DFT results

[MGGAC] Mo2Zn, thin (10-10)-oriented layer, ~12 Å thick ({211} of the parent cubic lattice), outermost Mo replaced by W: work function φ = 4.17 eV
[M06-2X] Cs4Zn3CdAs4 (space group I-42m): calculated Eg = 2.98 eV
[HSE06 hybrid DFT] Ag5CuAl4 (space group Pm), Mg substituting for Ag (site 4 of 5), 1 in 20: electronic DOS in a window of about ±0.4 eV centered on the Fermi energy = 0.227 states/eV per atom
[PET-OMat-S (machine-learned potential)] BaAg2GeS4 (space group I222), (001) surface, 4.0 Å film: surface energy σ = 0.28 J m⁻²
[r2SCAN+SOC] V5BGe3 (space group P63/mcm), substitutional gallium impurity at the boron site, 1 in every 4 substituted: substitution energy E_sub = 2.01 eV
[optB88-vdW] full-Heusler HfNi2Sn, substitutional tantalum impurity at the hafnium site, 1 in every 8 substituted: electronic DOS in a window of about ±0.4 eV centered on the Fermi energy = 0.492 states/eV per atom
[rev-vdW-DF2] YSeF (yttrium fluoroselenide) (space group P63/mmc), (11-20) slab, 9.9 Å slab: ionization potential = 6.71 eV
[HSE06 hybrid DFT] W2MoSe2Te4 (space group P3m1), neutral tellurium-on-selenium antisite (site 1 of 2), 36 atoms/cell: calculated widest band gap in the vicinity of the Fermi level = 0.809 eV, calculated HOMO-LUMO energy gap ΔEHL = 0.809 eV
[r2SCAN meta-GGA] SrCaNI (space group P-6m2), neutral missing iodine atom (next to 6 Sr), 32-atom host supercell, chemical potentials taken from the elemental phases: energy of formation = 3.62 eV
[DFT (PBEsol)] RaCdSbF (space group P4/nmm), neutral antimony-on-cadmium antisite, 32-atom host supercell, chemical potentials taken from the elemental phases (remark: doubtful): energy of formation = 1.47 eV
[HSEsol] Sr3AlO4H (space group I4/mcm), neutral missing aluminum atom, 36 atoms/cell: calculated widest band gap in the vicinity of the Fermi level = 3.711 eV, calculated HOMO-LUMO energy gap ΔEHL = 1.536 eV, total spin magnetic moment of the cell = 3 μ_B, maximum local spin moment = 0.737 μ_B
[r2SCAN meta-GGA] La2Pd5Ge2 (space group P4/mmm), neutral missing palladium atom (14-fold site), 36-atom host supercell, chemical potentials taken from the elemental phases: energy of formation = 1.74 eV
[HSE06 hybrid DFT] ordered Mg0.2Zn0.8 (space group C2/m), substitutional gallium impurity at the zinc site (site 1 of 2), 1 in every 24 substituted: substitution energy E_sub = -0.13 eV
[r2SCAN meta-GGA] Ta3Si2 (space group P4/mbm): mass density = 12.71 g/cm^3, mean NN distance = 2.530 angstrom, lattice parameter a = 6.682 angstrom, unit-cell parameter c = 3.505 angstrom, mean nearest-neighbour (NN) distance of tantalum for a coordination number of 4 = 2.629 angstrom
[BEEF-vdW] ordered CoGe0.2Si0.8(110) surface (space group P4/m), 13.6 Å slab (remark: doubtful: it includes the strain energy of another functional's geometry): surface energy σ = 1.18 J m⁻²
[DFT-LDA] Pt2AgZn2 (space group P4/mbm), (100) surface, 11.0 Å film: electronic DOS in a window of about ±0.2 eV centered on the Fermi energy = 0.260 states/eV per atom
[r2SCAN meta-GGA] RuRhAl12 (space group Amm2): lattice parameter a = 8.934 angstrom, unit cell dimension b = 7.435 angstrom, unit-cell parameter c = 6.535 angstrom
[HSE06 hybrid DFT] Ba2Ag (space group P31m), Zn substituting for Ag (site 1 of 2), 1 in 9: substitution energy E_sub = 0.21 eV
[HSE06 hybrid DFT] LuPb2(100) surface (space group I4/mmm), 9.6 Å slab: electronic DOS in a window of about ±0.2 eV centered on the Fermi energy = 0.706 states/eV per atom
[r2SCAN meta-GGA] Zr2AuC (space group P21/m), neutral C vacancy, 32-atom cell, from the pure elements: energy of formation = 2.56 eV
[optB86b-vdW] MAX-phase Ti2GaC, substitutional bromine impurity at the carbon site, 1 in every 8 substituted: electronic DOS in a window of about ±0.4 eV centered on the Fermi energy = 0.464 states/eV per atom
[HISS] TlAlMo2O8 (thallium aluminum molybdate) (space group P-3m1): calculated Eg (direct) = 5.786 eV
[HSE06 hybrid DFT] CuGePSe (space group R3m), (11-20) surface, 17.3 Å film (remark: doubtful: it includes the strain energy of another functional's geometry): surface energy σ = 0.46 J m⁻²
[SevenNet-l3i5 (machine-learned potential)] BaSrMn2F12 (space group R-3m): bulk modulus K = 52 GPa
[r2SCAN meta-GGA] Ti4W (space group P21/m): electronic DOS in a window of about ±0.2 eV centered on the Fermi energy = 1.233 states/eV per atom
[DFT-LDA] Y2Co3Ge (space group R-3m) (remark: doubtful: the cells may be in different spin or electronic states, so their differences needn't come from the stated change): electronic DOS in a window of about ±0.4 eV centered on the Fermi energy = 1.113 states/eV per atom
[HSE06 hybrid DFT] Ba2MgF6, thin (100)-oriented layer, approximately 8 Å thick, indexed in the ordered unit cell, with Br on the outermost F sites: electron affinity χ = 1.87 eV
[mTASK] monoclinic aluminium niobate, substitutional iron impurity at the aluminum site, 25% Fe substitution: total spin magnetic moment of the cell = 5 μ_B, maximum local spin moment = 4.299 μ_B
[r2SCAN meta-GGA] CsKCa2Sb2 (space group P4mm): electron effective mass = 0.64 m_0
[r2SCAN meta-GGA] NbMoCo4 (space group P-3m1), (10-10) surface, 12.1 Å film (remark: doubtful): work function φ = 4.29 eV
[DFT (PBEsol)] Ti3Zn2N (space group P4132), neutral interstitial hydrogen, 24 atoms/cell: electronic DOS in a window of about ±0.4 eV centered on the Fermi energy = 0.824 states/eV per atom
[r2SCAN meta-GGA] VPdS2(11-20) surface (space group P-6m2), 6.1 Å slab: mean NN distance = 2.260 angstrom, distance between the top and bottom atomic planes of the slab = 4.883 angstrom, minimum interatomic distance = 2.216 angstrom